{"compound": "gaseous GeMe3(NEtMe)", "system": "name: (ethylmethylamino)trimethylgermane", "method": "binary-encounter-Bethe (BEB) theory on G0W0 levels//ωB97X-D3(BJ)", "remark": "not checked against measurements", "total electron impact ionisation cross-section at 8 eV [Å²]": 0.00324, "total electron impact ionisation cross-section at 10 eV [Å²]": 0.375, "total electron impact ionisation cross-section at 12 eV [Å²]": 1.16, "total electron impact ionisation cross-section at 15 eV [Å²]": 3.56, "total electron impact ionisation cross-section at 20 eV [Å²]": 9.42, "total electron impact ionisation cross-section at 30 eV [Å²]": 17.7}
{"compound": "reaction AlI* + H* → Al* + HI* on Al/Cu-terminated η2-CuAl(001) (axes b < c < a)", "method": "harmonic transition-state theory on r²SCAN+rVV10//rev-vdW-DF2", "remark": "the same calculation in rev-vdW-DF2 missed its lab check on barriers; the path's real top is probably higher; probably too high; only an estimate, as no saddle converged", "log10 k_fwd (s⁻¹ per site, unit coverages) at 200 °C": -4.5, "log10 k_fwd (s⁻¹ per site, unit coverages) at 300 °C": -1.3, "log10 k_fwd (s⁻¹ per site, unit coverages) at 400 °C": 1.0, "log₁₀(k_−1/s⁻¹), reverse step, per site with θ = 1 for each reacting adsorbate, T = 300 °C": 13.1}